Formula & Symmetry & Functional & Result \\
\hline
In6Sn & No. 148 & DFT (r2SCAN) & states at the Fermi level per eV per atom of its element (In 5s) 0.11; states at the Fermi level per eV per atom of its element (In 5p) 0.30; states at the Fermi level per eV per atom of its element (Sn 5s) 0.073; states at the Fermi level per eV per atom of its element (Sn 5p) 0.42 \\
Ca3In2NpN6 & No. 12 & hybrid DFT (HSE06) & theoretical least direct gap 2.80 eV \\
ScAl3Ge3 & No. 148 & DFT (r2SCAN) & elastic constant (C11) 144 GPa; elastic constant (C12) 55.5 GPa; elastic constant (C13) 30.3 GPa; elastic constant (C33) 112 GPa; elastic constant (C44) 42.1 GPa; elastic constant (C14) 1.2 GPa \\
Ba4AuIn2 & No. 139 & DFT (r2SCAN) & states at the Fermi level 0.71 per eV per atom \\